DFT results

DFT-HSE06 predicts that the (110) face of Co3Pt2Al in P4/mmm (7.6-Å-thick slab) has a mean density of states in a window of roughly ±0.2 eV centred on E_F of 0.252 states/eV per atom, an electron spin polarization in an energy window around E_F of -25.84 % and a maximum local spin moment of 2.558 μ_B. rMS-RPBEl gives the (100) face of AuCu5 in Cmmm (5.5-Å-thick slab) a mean density of states in a window of roughly ±0.2 eV centred on E_F of 0.406 states/eV per atom. DFT-r2SCAN gives a (001)-oriented film of IrGeSe (film thickness ~14 Å, plane indexed on the ordered lattice, Te replacing the outermost Se atoms) (remark: doubtful: the average over energy may be far from the value at the Fermi level itself, and can even change the other way) a mean density of states in a window of roughly ±0.2 eV centred on E_F of 0.248 states/eV per atom. HSE12s predicts that Co3PtNi2 in C2/m has a mean density of states in a window of roughly ±0.2 eV centred on E_F of 0.251 states/eV per atom and an electron spin polarization in an energy window around E_F of -20.43 %.